DFT results

According to HSE06, the Pt_Si-O_i associate in Si (energetically preferred configuration in each charge state) has a relaxation volume (charge 0) of 9.6 Å³, a slope of the formation energy with tensile biaxial strain in the (001) plane (charge 0, minimum over orientations) of -143 meV/%, a slope of the formation energy with tensile biaxial strain in the (001) plane (charge 0, maximum over orientations) of 63 meV/%, a slope of the formation energy with tensile strain under uniaxial stress along [110] (charge 0, minimum over orientations) of -146 meV/% and a slope of the formation energy with tensile strain under uniaxial stress along [110] (charge 0, maximum over orientations) of 85 meV/%. At the DD-r²SCAN level, the Mg_Hf-Ta_Hf associate in monoclinic HfO2 (energetically preferred configuration in each charge state) (remark: the pair may not be bound; not checked against measurements) shows a relaxation volume (charge -3, Fermi level at the valence band top) of 7.1 Å³ and a relaxation volume (charge -3, Fermi level at the conduction band bottom) of 3.3 Å³.